Simulation summary

DFT (r2SCAN) predicts that Sc8As4Se3 [#12] has a volume per atom of 21 Å^3/atom.